Computed values

- monoclinic ZrO2 (space group P21/c), vanadium (V, which isn't a vacancy) on Zr's site, charge -2, spin 3/2, about C1 symmetry, nucleus: O with 2 Zr at 2.00 to 2.03 Å and 1 V at 2.09 Å, 2.09 Å from the atom with the most spin: PBEsol on HSE06 geometries a_iso(¹⁷O) 1.83 MHz, ¹⁷O anisotropic HFCC A_aniso (A∥ = A_iso + 2A_aniso) 0.81 MHz, nuclear quadrupole coupling constant of ¹⁷O -0.72 MHz, net spin within the atom's Voronoi cell 0.034 electrons
- ordered Hf0.5Zr0.5O2 (space group Pc, monoclinic), vacancy-W pair (VZr–WHf), polar orthorhombic phase, Hf and Zr in alternate (001) planes, charge -1, spin 1/2, about C1 symmetry, nucleus: O with 1 Hf at 2.12 Å, 1 Zr at 2.13 Å and 1 O at 2.22 Å, with the most spin: PBEsol on HSE06 geometries (remark: this charge is never the stable one) a_iso(¹⁷O) -25.6 MHz, ¹⁷O anisotropic HFCC A_aniso (A∥ = A_iso + 2A_aniso) -102 MHz, nuclear quadrupole coupling constant of ¹⁷O -10.7 MHz, net spin within the atom's Voronoi cell 0.682 electrons